Simulation summary

Calculations on BaZnO2 (barium zincate) in P3121 (-1.6% biaxial strain in the (10-10) plane) with HSE yield a calculated minimum direct band gap of 4.034 eV, a strain energy per atom of 3.851 meV per atom and an average in-plane stress (σxx + σyy)/2 (tensile > 0) of -2.164 GPa.